| Formula | Space group | Case | Method | Seebeck coefficient at 300 K (doping 1e+18 per cm³) [μV/K] | Seebeck coefficient at 300 K (doping 1e+19 per cm³) [μV/K] | Seebeck coefficient at 300 K (doping 1e+20 per cm³) [μV/K] | Seebeck coefficient at 300 K (doping 1e+21 per cm³) [μV/K] |
|---|---|---|---|---|---|---|---|
| MoSeS | P-6m2, no. 187 | electrons as charge carriers | HSE06 + SOC | -521 | -323 | -131 | -18 |